DFT results

RPBE//r2SCAN+rVV10 predicts that the ligand transfer F* + GaCl3 → Cl* + GaFCl2, which hands Cl to a top Zr atom (originally bonded to 5 F and 3 O) on fluorinated monoclinic ZrO2(-111), with 18.0 F per nm² (1.33 nm² cell) (remark: not checked against measurements; other bonds change too; the starting site has a lower form; the surface is metastable, as it has a lower form) has an energy of reaction between the separated reactants and the separated products of 0.88 eV, a ΔE_rxn (separated reactants → adsorbed products, before desorption) of 1.00 eV and a ΔE_des of the gaseous product of -0.12 eV.
r²SCAN predicts that an O atom (bonded to 2 Ga and 2 Zn; to 2 Ga and 1 Zn without the defect; 2.75 Å from the defect) at an O vacancy holding two H (charge +2; as one H on metal and a hydroxyl; the missing O was bonded to 2 In and 2 Zn; nearest metals In at 2.0 Å, In at 2.2 Å, Zn at 2.2 Å, Zn at 2.3 Å and Ga at 3.4 Å) in low-density amorphous InGaZnO4 (5.24 g/cm³) (remark: not checked against measurements; a learned potential made the glass; without the cell's charged background, about 0.2 eV higher per unit of positive charge; with the core hole its sign may differ) has a ΔEB(O 1s, initial state) with respect to the pristine-film O average of 0.82 eV and a ΔEB(O 1s, initial state) with respect to the same site in the defect-free cell of 0.71 eV.
transition-state theory on HSE06-D3(BJ)//r2SCAN+rVV10 gives the reaction SiHCl3(g) → SiHCl2* + Cl* (dissociative adsorption) at two neighbouring rebonded atoms at a step's foot (bare Ge and bare Ge) on otherwise H-covered Si(001)-2×1 with rebonded SB steps (4.73 nm² cell) (remark: r2SCAN+rVV10 missed its lab check on barriers) a common logarithm of the barrier-crossing frequency per free site, in s⁻¹, from the gas at 1 Torr and 400 °C of 3.4, a common logarithm of the barrier-crossing frequency per free site, in s⁻¹, from the gas at 1 Torr and 600 °C of 3.0, a common logarithm of the barrier-crossing frequency per free site, in s⁻¹, from the gas at 1 Torr and 800 °C of 2.8, a common logarithm of the barrier-crossing frequency per free site, in s⁻¹, from the gas at 1 Torr and 1000 °C of 2.7, a log10 k (s⁻¹) for barrier crossing from the adsorbed state, 400 °C of 10.4 and a log10 k (s⁻¹) for barrier crossing from the adsorbed state, 600 °C of 10.8.
CCSD(T)//ωB97X-D3(BJ) gives the gas-phase dissociative ionization e⁻ + GaMe(nBu) → GaMe⁺ + nBu + 2 e⁻ (remark: not checked against measurements) a reaction threshold energy from thermochemistry at 0 K of 9.12 eV.
ωB97M-V//PBE0-D3(BJ) predicts that the gas-phase reaction LaH3 + H2O → LaH2(OH) + H2 (remark: not checked against measurements) has a 298 K reaction enthalpy of -185.8 kJ/mol, a ΔG_rxn at 298 K and 1 bar of -183 kJ/mol, a ΔG_rxn at 500 K and 1 bar of -182 kJ/mol and a ΔG_rxn at 700 K and 1 bar of -182 kJ/mol.
PBE0-D3(BJ)//ωB97X-D3(BJ) gives the gas-phase dissociative ionization e⁻ + AsH2(SMe) → AsH2⁺ + SMe + 2 e⁻ (remark: not checked against measurements) a reaction threshold energy from thermochemistry at 0 K of 11.94 eV.
r2SCAN+rVV10 gives a BaTiO3(001) thin-film capacitor (polar tetragonal P4mm phase) with TiC(001) electrodes at zero bias (short circuit) (17 cation planes thick, ending in TiO2, rock-salt TiC strained to fit the film, abrupt single-domain model, at the interface that the polarization points away from) (remark: not checked against measurements; the electrode is strained by up to 8.2%) an areal density of O(film)–Ti(electrode) contacts of 12.7 per nm², a d_min(O_film–Ti_electrode) of 2.09 Å, a ⟨d⟩ of O(film)–Ti(electrode) contacts of 2.09 Å, an areal density of Ti(film)–C(electrode) contacts of 6.4 per nm², a d_min(Ti_film–C_electrode) of 2.16 Å and a ⟨d⟩ of Ti(film)–C(electrode) contacts of 2.16 Å.
r²SCAN gives an O atom (bonded to 3 Ga; 3.10 Å from the defect) at an O vacancy (charge +2; the missing O was bonded to 4 Ga; nearest metals Ga at 1.9 Å, Ga at 2.1 Å, Ga at 2.4 Å, Ga at 2.6 Å and Ga at 3.1 Å) in amorphous Ga2O3 (remark: not checked against measurements; a learned potential made the glass; without the cell's charged background, about 0.2 eV higher per unit of positive charge; with the core hole its sign may differ) a ΔEB(O 1s, initial state) with respect to the pristine-film O average of -0.01 eV and a ΔEB(O 1s, initial state) with respect to the same site in the defect-free cell of 0.33 eV.
r2SCAN+rVV10 predicts that the reaction [C2H5O]* + HfCl4 → Cl* + [C2H5O]HfCl3 at a full inhibitor layer of ethanol (bound by EtOH → C2H5O* + ½ H2; 6.7 per nm²), less one molecule per cell, on clean (100) surface of TiN (1.78 nm² supercell) (remark: not checked against measurements) has an E(separated products) − E(separated reactants) of 0.21 eV.
r2SCAN+rVV10//PBE0-D3(BJ) predicts that the gas-phase reaction Rh(CH2CHCH2)3 → Rh(CH2CHCH2)2 + CH2CHCH2 (remark: not checked against measurements) has a ΔHr(T = 298 K) of 214.6 kJ/mol.
CCSD(T)//ωB97X-D3(BJ) gives the gas-phase dissociative electron attachment e⁻ + AuMe(PH3) → Au(PH3) + CH3⁻ (remark: not checked against measurements) a reaction threshold energy from thermochemistry at 0 K of 3.16 eV.
scalar-relativistic Hartree-Fock gives an isolated neutral V–Ge atom pair (lowest-energy state found, with respect to the isolated atoms) (remark: not checked against measurements) a V(r = 0.6 Å) of 671.6 eV, a V(r = 0.7 Å) of 401.5 eV, a V(r = 0.8 Å) of 255.5 eV, a V(r = 0.9 Å) of 166.0 eV, a V(r = 1 Å) of 106.9 eV and a V(r = 1.1 Å) of 68.88 eV.
RPBE//r2SCAN+rVV10 gives the reaction P(SiH3)3(g) → P(SiH3)2* + SiH3* (dissociative adsorption) at two neighbouring rebonded atoms at a step's foot (bare Si and bare Si) on otherwise H-covered Si(001)-2×1 with rebonded SB steps (4.73 nm² cell) (remark: not checked against measurements) a precursor-state adsorption energy before reaction (negative = bound) of -0.46 eV and an overall reaction energy, from the separated reactants to the product of -1.82 eV.
PBEsol on r2SCAN+rVV10 geometries gives an unsupported 5-cation-layer Hf0.5Zr0.5O2 (101) slab cleaved from the monoclinic P21/c phase (alternating Hf and Zr planes, bare surfaces) (remark: not checked against measurements) a γ_surf (mean of both faces) of 1.7 J m⁻², an E − E(bulk monoclinic P21/c) of 856.0 meV per cation and an absolute difference in E_vac between the top and bottom surfaces of 0.65 eV.
transition-state theory on rev-vdW-DF2//r2SCAN+rVV10 predicts that the reaction O-H* + HfCl4 → O-HfCl3* + HCl at a full inhibitor layer of acetylacetone (enol) (bound by Hacac + OH* → C5H7O2* + H2O; 2.5 per nm²), less one molecule per cell, on disordered RuO2 on Ru(0001) with an OH density of 3.8 nm⁻² (ruthenium native-oxide model) (10 Pa gas pressure, 1.57 nm² cell) (remark: not checked against measurements; an unconfirmed saddle; its electronic state is in doubt; one patch of a glass that a learned potential made; with estimated vibrations) has a log10 of the net rate per site in s⁻¹ at 150 °C, ignoring competing reactions of 4.2, a log10 of the net rate per site in s⁻¹ at 250 °C, ignoring competing reactions of 4.1 and a log10 of the net rate per site in s⁻¹ at 350 °C, ignoring competing reactions of 4.1.
DD-PBE0 on r2SCAN+rVV10 geometries gives orthorhombic LaYbO3 (space group Pnma) (remark: 4f levels left out) a calculated band gap of 6.9 eV.